Simulation summary

- dicesium uranium hexachloride in P-3m1, trigonal: r²SCAN+rVV10 modulus of elasticity in shear 9 GPa, Young modulus 24 GPa
- SnAgMg in F-43m, cubic: DFT (PBE) modulus of elasticity in shear 20 GPa, Young modulus 53 GPa